At the r2SCAN+rVV10 level, a short-circuited MIM structure (insulator: wurtzite AlN(0001), electrodes: RuAl(110)) (8 cation planes thick, CsCl-type RuAl strained to fit the film, abrupt single-domain model, polarized from bottom to top, with one N moved from the film's outermost layer into the electrode at the bottom interface, one per 83 Å², neutral cell, planes counted from the interface that the polarization points away from) (remark: not checked against measurements; the electrode is strained by up to 6.2%) shows a local band energy relative to EF in cation plane 1, with the defect minus without of 0.05 eV, a local band energy relative to EF in cation plane 2, with the defect minus without of 0.02 eV, a local band energy relative to EF in cation plane 3, with the defect minus without of 0.02 eV, a local band energy relative to EF in cation plane 4, with the defect minus without of 0.01 eV, a local band energy relative to EF in cation plane 5, with the defect minus without of 0.01 eV and a local band energy relative to EF in cation plane 6, with the defect minus without of 0.00 eV.
At the r2SCAN+rVV10 level, a polar Pca2_1 Hf0.5Zr0.5O2(001) slab between the (110) faces of two molybdenum electrodes shorted together (8 cation planes thick, ordered alloy, bcc Mo strained to the oxide's in-plane lattice, abrupt single-domain model, P relative to fluorite (cubic), polarization up, one extra H atom between cation planes 6 and 7 from the bottom, 79 Å² per H, neutral, plane index counted from the interface the polarization points away from) (remark: not checked against measurements) shows a local band energy relative to EF in cation plane 1, with the defect minus without of -0.03 eV, a local band energy relative to EF in cation plane 2, with the defect minus without of -0.08 eV, a local band energy relative to EF in cation plane 3, with the defect minus without of -0.12 eV, a local band energy relative to EF in cation plane 4, with the defect minus without of -0.17 eV, a local band energy relative to EF in cation plane 5, with the defect minus without of -0.22 eV and a local band energy relative to EF in cation plane 6, with the defect minus without of -0.26 eV.
At the r2SCAN+rVV10 level, a short-circuited MIM structure (insulator: wurtzite AlN(0001), electrodes: WSi2(110)) (8 cation planes thick, tetragonal WSi2 strained to fit the film, abrupt single-domain model, polarized from bottom to top, with one N vacancy in the outermost layer at the bottom interface, one per 75 Å², neutral cell, planes counted from the interface that the polarization points away from) (remark: not checked against measurements; an electrode reconstructed) shows a local band energy relative to EF in cation plane 1, with the defect minus without of -0.21 eV, a local band energy relative to EF in cation plane 2, with the defect minus without of -0.22 eV, a local band energy relative to EF in cation plane 3, with the defect minus without of -0.18 eV, a local band energy relative to EF in cation plane 4, with the defect minus without of -0.15 eV, a local band energy relative to EF in cation plane 5, with the defect minus without of -0.11 eV and a local band energy relative to EF in cation plane 6, with the defect minus without of -0.08 eV.